Simulation summary

According to DFT-r2SCAN, BaPd2In2 in I4/mmm has an ε″ (interband, 3 eV) of 6.9 and an ε″ (interband, 5 eV) of 4.8.

According to DFT-r2SCAN, Zn11NiSr in C2/m, no. 12 has an average Bader volume of Sr of 17.5 Å3, an average Bader volume of Ni of 14.2 Å3 and an average Bader volume of Zn of 15.3 Å3.